According to HSE, PdSeS (P21) has a calculated band gap of 1.35 eV. When PdSeS (PdS2 type) is measured, the band gap is 0.65 eV. According to r²SCAN, ThIr3Si2 (Imma) has a density of 14.52 g/cm³, a cohesive energy of 7.13 eV/atom and a states at Fermi level of 0.22 per eV per atom. At the GGA-PBE level, Tl5Te3 (I4/mcm) shows a calculated band gap of 0.00 eV. In experiments on Tl5Te3 (I4/mcm), the band gap is 0 eV (body-centered tetragonal, a metal, no gap). At the r²SCAN level, Na3Co2S4 (Cm) shows a volume of 21.7 Å³/atom. According to r²SCAN, K2NaAlAs2 (Ibam) has a volume of 27.1 Å³/atom. According to GGA-PBE, Cs2BaEuI6 (R3) has an energy of formation of -1.67 eV/atom. According to r²SCAN, Rb2OsO4 (I4/mmm) (remark: the magnetic order is undecided) has a net moment of 0.18 μB/atom. According to r2SCAN+rVV10, Cs2RbMnCl6 (P21/c) has a calculated least direct gap of 0.48 eV.